Computed values

According to OFR2, a neutral H interstitial in WN (Pm-3m) (48-atom cell, N-rich) (remark: doubtful: it includes the strain energy of another functional's geometry) has a ΔE_f of 0.59 eV.

At the r²SCAN level, a neutral Sr vacancy in Sr2MnTe2F2 (P-4m2) (28-atom cell, from the pure elements) shows a ΔE_f of 5.99 eV.

At the PET-OMat-S (machine-learned potential) level, the Cr_Nb⁰ defect (site 3 of 3) in Nb₅Cr (No. 65) (24-atom cell, Cr-rich) shows a ΔE_f of 0.45 eV.

At the MS2 level, the Va_Zr⁰ defect (next to 2 S and 4 Se) in ZrSSe (No. 10) (24-atom cell, from the pure elements) (remark: doubtful: it includes the strain energy of another functional's geometry) shows a ΔE_f of 6.75 eV.